- amorphous phase of InGaZnO₄ (3 K/ps quench), In atom (neighbours O at 2.07, 2.08, 2.21, 2.27, 2.31 and 2.37 Å; nearest metal Zn at 3.06 Å; 4.49 Å from the defect) at an O vacancy (charge +1; the missing O was bonded to 1 In, 1 Ga and 1 Zn; nearest metals Ga at 1.6 Å, Zn at 1.8 Å, In at 2.0 Å, Zn at 3.4 Å and In at 3.4 Å): r²SCAN (remark: a learned potential made the glass; this form is never the stable one in HSE06) s contribution to the local spin moment in the PAW sphere 0.005 electrons, p-projected spin density integrated over the atomic PAW sphere 0.003 electrons, d-orbital spin population in the atom's PAW sphere 0.001 electrons